{"compound": "the reaction AlCl3* → AlCl2* + Cl* on Al-terminated Al3Ti(110) precovered with 6.4 I per nm²", "system": "1.4 nm² cell", "method": "harmonic transition-state theory on r2SCAN+rVV10//rev-vdW-DF2", "remark": "the same calculation in rev-vdW-DF2 missed its lab check on clean surfaces' barriers; an adsorbed state may be short-lived; the layer has a lower arrangement that the search missed; the saddle has no imaginary mode on a rigid slab; getting through the layer probably has a higher barrier; the saddle is mainly another motion than the bond's breaking; may be too fast, as any rise to the separated fragments isn't counted", "log10 of the forward rate constant in s⁻¹ (200 °C)": -4.7, "log10 of the forward rate constant in s⁻¹ (300 °C)": -1.9, "log10 of the forward rate constant in s⁻¹ (400 °C)": 0.1}
{"compound": "zinc-blende GaP", "space_group": "F-43m", "system": "Te on P's site next to a vacancy of P, charge +1, spin 1/2, about C1 symmetry, nucleus: Ga with 3 P at 2.37 to 2.38 Å, with the most spin", "method": "r2SCAN on HSE06 geometries", "remark": "this charge is never the stable one; the isotropic part lacks core polarization; in a test radical the isotropic part was over 25% off the all-electron value", "isotropic ⁶⁹Ga hyperfine coupling a [MHz]": 1613, "axial ⁶⁹Ga hyperfine coupling b (A∥ = a + 2b) [MHz]": 75.2}
{"compound": "HfF4(100) facet", "system": "ligand transfer F* + AlCl(CH3)2 → Cl* + AlF(CH3)2, which hands Cl to a top Hf atom (originally bonded to 6 F), 1.52 nm² surface cell", "method": "RPBE//r2SCAN+rVV10", "remark": "not checked against measurements", "energy of the most strongly bound state found (relative to the separated reactants) [eV]": -0.33, "reaction energy (from the most strongly bound state found to the separated products) [eV]": 0.48}
{"compound": "silicon", "system": "gold-antimony pair (Au_Si–Sb_Si), charge +1, spin 1/2, about Cs symmetry, nucleus: Sb with 3 Si at 2.53 to 2.54 Å and 1 Au at 2.61 Å, part of the defect, 4.08 Å from the atom with the most spin", "method": "DD-PBE0 on HSE06 geometries", "remark": "the ground state is unsure; the isotropic part lacks core polarization", "isotropic ¹²¹Sb hyperfine coupling a [MHz]": -28.5, "axial ¹²¹Sb hyperfine coupling b (A∥ = a + 2b) [MHz]": 9.18}
{"compound": "an extra Rh atom in amorphous silicon oxycarbide with 9% C and no H", "system": "charge +3, mean over cells' lowest sites", "method": "r²SCAN", "remark": "this method missed its lab check; the glass is a bond-switching model", "distance from Rh to its nearest atom [Å]": 1.97}
{"compound": "zincblende zinc sulphide", "system": "interstitial cobalt, μi = μi(pure element) for every species", "method": "HSE06", "remark": "a lower state may be missing; a hybrid suits this metal reservoir poorly; not checked against measurements", "formation energy with Fermi level in mid gap [eV]": 1.26, "most stable charge with Fermi level in mid gap [e]": 1, "formation energy with Fermi level at valence band top (charge +2) [eV]": -1.31, "formation energy with Fermi level at valence band top (charge +1) [eV]": -0.43, "formation energy with Fermi level at valence band top (charge 0) [eV]": 2.84}
{"compound": "reactant complex of the gas-phase protolysis MoCp2Cl2 + HI → MoCpCl2I + CpH", "system": "2S+1 = 1", "method": "ωB97X-D3(BJ)", "entropy at 298 K and 1 bar relative to the separated reactants [J/(mol K)]": -148.6, "Cl-H distance (additional bond between the two reactants) [Å]": 2.06, "Cl-H Mayer bond order (additional bond between the two reactants)": 0.14, "total Hirshfeld charge on the first reactant's atoms [e]": 0.09}
{"compound": "Ru(10-10) + 6.5 Cl nm⁻² (terrace)", "system": "etch step *RuO3 + *Cl → RuO3Cl(g) (the Ru is an adatom, and takes Cl from the terrace), 0.92 nm² surface cell", "method": "transition-state theory on r2SCAN+rVV10", "remark": "not checked against measurements; a higher saddle may lie on the way; r2SCAN+rVV10's magnetism here may be an artefact; the products lie above the transition state", "log10 of the rate constant of crossing the barrier in s⁻¹ (25 °C)": 5.6, "log10 of the rate constant of crossing the barrier in s⁻¹ (250 °C)": 8.2, "log10 of the rate constant of crossing the barrier in s⁻¹ (600 °C)": 9.6}
{"compound": "monoclinic Al3 N4 Y1", "space_group": "#8", "system": "vanadium-for-aluminum substitution, atomically ordered alloy, substitution at the 2a Wyckoff site, 4 neighbouring N atoms, average site–N distance 1.95 Å", "method": "r2SCAN with HSE06 band edges", "remark": "such peaks were too low in GaN; this method missed its lab check on levels", "emission peak if radiative (electron capture at charge +2) [eV]": 1.42}
{"compound": "the gas-phase ligand exchange TaI5 + Al(N(CH3)2)3 → Ta(N(CH3)2)I4 + Al(N(CH3)2)2I", "method": "PBE0-D3(BJ)//ωB97X-D3(BJ)", "remark": "not checked against measurements", "reaction enthalpy at 298 K [kJ/mol]": -82.5}
{"compound": "amorphous multicomponent oxide with In, Ga and Zn cations in a mole ratio of 1:4:1", "system": "Zn atom (bonded to 3 O and 1 H; to 4 O without the defect; 1.92 Å from the defect) at an O vacancy holding one H (charge -1; as H on metal; the missing O was bonded to 1 In, 2 Ga and 1 Zn; nearest metals Zn at 2.1 Å, In at 2.2 Å, Ga at 2.2 Å, Ga at 2.8 Å and Zn at 3.1 Å)", "method": "r²SCAN", "remark": "such values missed their lab check; a learned potential made the glass; it may ionize in a larger cell; metals trap two of the electrons, and in HSE06 such forms are almost never as stable as charge +1", "quadrupole coupling C_Q of ⁶⁷Zn [MHz]": 18.8, "field-gradient asymmetry η": 0.48}
{"compound": "bilayer of a-HfO2 on top of a-InGaZnO4", "system": "Hf atom (bonded to 6 O at 2.02 to 2.35 Å; bonded to the added O; 0.5 Å into the amorphous HfO2 from the interface) at interstitial O (charge 0; 0.5 Å into the amorphous HfO2 from the interface) in a stack", "method": "r2SCAN ΔSCF on HSE06 geometries", "remark": "atoms' shifts narrowly missed their lab check; one small model of the interface; the frozen core made Hf's shifts 21% too large in test molecules", "core-level Hf 4f binding-energy shift (relative to the same atom without the defect) [eV]": -0.10}
{"compound": "cubic molybdenum", "space_group": "#229", "system": "defect pair of chlorine and off-center fluorine, each replacing one molybdenum atom,, separated by 2.41 Å, their lattice sites by 2.73 Å, no host atom adjacent to both, 4 Mo around F, 108-site supercell", "method": "RPBE on rescaled r2SCAN geometries", "remark": "the same calculation in r2SCAN missed its lab check on indium's pairs in Cu and Ag; may include binding to the vacancy beside F; the interaction reaches far, so further shells and periodic images may matter", "binding energy (positive if they attract) [eV]": 1.593}
{"compound": "amorphous MgSiO3", "system": "reaction Mg-O + NH3 → Mg-NH2 + H-O of one molecule with one Mg-O bond, at one 1.97 Å bond picked for a low transition state, with the attacked Mg bonded to 4 O, and the leaving O to 1 Si and 2 Mg at angles of 91° and 141° to the bond", "method": "r2SCAN+rVV10", "remark": "a learned potential made the glass; other bonds change too", "zero-point correction to the energy of the molecule beside the bond before it reacts (relative to the free gas and the empty glass) [eV]": 0.14}
{"compound": "orthorhombic titanium monosilicide", "space_group": "#62", "system": "solute Mn atoms, element-rich limits at μi = μi(pure element) or where a vacancy formation energy reaches zero, other compounds neglected", "method": "optB86b-vdW on r2SCAN geometries", "remark": "not checked against measurements", "equilibrium activation energy of diffusion as an interstitial, from its most stable site (Ti-rich) [eV]": 3.53, "equilibrium activation energy of diffusion as an interstitial, from its most stable site (Si-rich) [eV]": 3.64}
{"compound": "Nb_6 on the (101) face of α-cristobalite SiO2, single silanol number 4.9 OH/nm²", "method": "r2SCAN+rVV10", "remark": "this method missed its lab check; reactions weren't searched for, so a lower one may exist", "energy of a form that breaks surface bonds, relative to the lowest intact form [eV]": -4.77}
{"compound": "aluminum nitride", "system": "calcium-zinc pair (Ca_Al–Zn_Al), charge 0, spin 1, about C1 symmetry, nucleus: Al with 4 N at 1.86 to 1.90 Å, 1.9 Å from the atom with the most spin, the lower in isotropic coupling's size of 2 such", "method": "r2SCAN on HSE06 geometries", "remark": "the isotropic part lacks core polarization", "isotropic ²⁷Al hyperfine coupling a [MHz]": -12.4, "axial ²⁷Al hyperfine coupling b (A∥ = a + 2b) [MHz]": 0.33}
{"compound": "free-standing (111) slab of monoclinic (P21/c) HfO2 with 6 cation layers", "system": "bare, 1 Al_Hf + 1 H_i per 49 Å² cell, dopants in the second cation layer", "method": "r2SCAN+rVV10", "remark": "not checked against measurements", "solution energy (taking up corundum and H2O and giving off monoclinic HfO2) [eV per Al]": 0.854, "change on doping in the vacuum-level step (face near the dopants minus far face) [eV]": -0.02}
{"compound": "the aqueous cleavage of the Si-N bond of SiF3-NHSiH3 (a cluster model of silicon nitride) by F⁻", "system": "6 further explicit waters, etchant at 1 mol/L, an alternative to the lowest path found, associative path", "method": "ωB97M-V/C-PCM//B3LYP-D4", "remark": "this method missed its lab check; ωB97M-V's Si-N barriers are far below those from measured etch rates", "Gibbs energy barrier at 25 °C (largest rise from the reactants or any minimum reached first) [kJ/mol]": 27.9}
{"compound": "magnesia", "system": "interstitial oxygen, overall spin moment 1 μB when the defect charge is -1, 0 μB when it is -2", "method": "DD-r2SCAN", "remark": "one charge is never the lowest (negative U)", "transition level above valence band (-1/-2) [eV]": 5.87, "transition level below conduction band (-1/-2) [eV]": 2.76}
{"compound": "bare HfO2(-111) in the monoclinic phase", "system": "reaction SiCl3* → SiCl2* + Cl* (further dissociation; following Si2Cl6 → SiCl3* + SiCl3*; the grafted Si is bonded to one O of the surface; SiCl3 = trichlorosilyl), 1.31 nm² surface cell", "method": "RPBE//r2SCAN+rVV10", "remark": "not checked against measurements", "reaction energy [eV]": 0.51, "reaction energy (to the product, at the best site found) [eV]": 0.26}
{"compound": "H diffusion along the coherent interface of Rh(111) with Ru(0001)", "system": "CSL-type match of 1:1 surface cells, in-plane rotation 0°, Ru strain -0.6% and -0.6%", "method": "RPBE", "remark": "the same calculation in r2SCAN missed its lab check; an idealized interface", "energy of the substitutional H above the most stable state of H there [eV]": 1.31, "energy of the interstitial H above the most stable state of H there [eV]": 0.00}
{"compound": "m-phase ZrO2 (P21/c) containing magnesium at 6.25% and tungsten at 6.25% of all cations", "system": "zero stress, one Zr28Mg2W2O64 special quasirandom structure (SQS)", "method": "PBEsol", "remark": "not checked against measurements", "mean optical permittivity": 5.37}
{"compound": "cubic copper", "space_group": "#225", "system": "Co–Co solute pair (both atoms on Cu lattice sites), 108-atom host supercell", "method": "PBEsol on rescaled r2SCAN geometries", "remark": "not checked against measurements; only an order of magnitude, with no vibrational entropy", "log10 of the equilibrium pairing constant (the pairs' concentration over the product of the lone atoms', all per host atom, in dilute solution at 100 °C)": 3.2, "log10 of the equilibrium pairing constant (the pairs' concentration over the product of the lone atoms', all per host atom, in dilute solution at 400 °C)": 2.1}
{"compound": "amorphous In-Zn-O with In:Zn = 1:1", "system": "O atom (neighbours In at 2.12 Å (which has 5 O), In at 2.14 Å (5 O), Zn at 2.15 Å (4 O), In at 2.19 Å (5 O); 2.6 Å from the defect) at an O vacancy with one H 3.6 Å away (charge -1; as H on metal; the missing O was bonded to 1 In and 3 Zn; the metals nearest to the vacant site are In at 2.0 Å, Zn at 2.1 Å, In at 2.4 Å, In at 2.6 Å and Zn at 3.1 Å)", "method": "r²SCAN", "remark": "such values missed their lab check; a learned potential made the glass; it may ionize in a larger cell; metals trap two of the electrons, and in HSE06 such forms are almost never as stable as charge +1", "quadrupole coupling C_Q of ¹⁷O [MHz]": 2.87, "field-gradient asymmetry η": 0.89}
{"compound": "O-vacancy defect close to the Al2O3-on-GaAs(001) interface (GaAs termination: Ga)", "system": "0.1 Å into the amorphous Al2O3 from interface 2, the lower cation-terminated (001) face of GaAs against Al2O3, at a site bonded to 1 Al + 2 Ga, Fermi level at the VBM of GaAs, against O2 molecules", "method": "HISS", "remark": "one site in one model; not checked against measurements", "formation energy (charge +1) [eV]": 4.48, "formation energy (charge 0) [eV]": 4.36, "formation energy (charge -1) [eV]": 6.43, "formation energy (charge -2) [eV]": 8.25}
{"compound": "hydroxylated anatase TiO2(001) surface (4.7 terminal OH/nm²)", "system": "Ti atom (in ClHOTi; bonded to O and Cl, and to 2 O of the surface) of the adsorbed product of the step (O)2TiCl2* + H2O → (O)2TiCl(OH)* + HCl (earlier: TiCl4 binds at O-H and loses Cl as HCl, then the grafted group loses Cl as HCl to another O-H), coverage 0.78 × 10¹⁴ cm⁻²", "method": "HSE06 ΔSCF on r2SCAN+rVV10 geometries", "remark": "not checked against measurements; the real surface's full reconstruction is left out; the product may have lower forms; less sure for a transition metal in a compound", "core-level Ti 2p3/2 binding-energy shift (relative to Ti bonded to 4 Cl in gaseous TiCl4) [eV]": -1.77}
{"compound": "•Ga≡N3 defect near the Al2O3/Al0.25Ga0.75N(0001) interface", "system": "0.9 Å into the Al0.25Ga0.75N from interface 1, the Ga face, (0001), of Al0.25Ga0.75N against Al2O3, total charge 0, reaction: among the atoms of Ga-F + H2O, a step that breaks Ga-F, O-Al, Al-F and O-H and forms O-H, Al-O and Al-F", "method": "r²SCAN", "remark": "one path at one site in one model; the reactants have a lower arrangement; not checked against measurements", "energy of the initial state relative to the neutral passivated site alone and H2O in the gas [eV]": 0.40}
{"compound": "W(110) (clean surface)", "system": "O atom (bonded to H and C, and to W of the surface) of intact adsorbed CF3COOH, coverage 0.88 × 10¹⁴ cm⁻²", "method": "PBEsol ΔSCF on r2SCAN+rVV10 geometries", "remark": "its lab check passed, but had no case like this", "core-level O 1s binding energy (from the Fermi level, calibrated to one measured line) [eV]": 533.59}
{"compound": "reaction (CH3)2NNH2* → N(CH3)2* + NH2* on Rh(111) precovered with 2.5 Me-amd per nm²", "system": "1.57 nm² cell, Me-amd: N,N'-dimethylacetamidinate", "method": "r2SCAN+rVV10//rev-vdW-DF2", "remark": "the same calculation in rev-vdW-DF2 missed its lab check on clean surfaces' barriers; any barrier to entering the layer is left out; the slab's lower magnetic state isn't used", "energy of the transition state relative to the gas-phase reactant [eV]": -0.89}
{"compound": "a 2-atom Pd cluster on Ti(0001)", "system": "lowest flat-lying form", "method": "PBEsol", "remark": "the program warned about an electronic state; the slab's magnetism may be an artefact", "shortest Pd-Pd distance within the cluster [Å]": 2.90, "shortest distance to a surface Ti atom [Å]": 2.46, "net Hirshfeld spin moment on the cluster [μB]": 0.0, "adhesion energy against the free cluster frozen in this shape (positive if bound) [eV]": 9.84}
{"compound": "SiH2Cl2 adsorbate on monoclinic ZrO2(001) bearing 7.5 bridging F per nm² from fluorination", "system": "coverage 0.93 per nm², reacted: split into SiH2Cl (on O and Zr) and Cl (on Zr), 1 Si-Cl bond opened", "method": "rev-vdW-DF2//r2SCAN+rVV10", "remark": "not checked against measurements; other products may be lower", "reactive adsorption energy from the gas (negative if exothermic) [eV]": -1.51}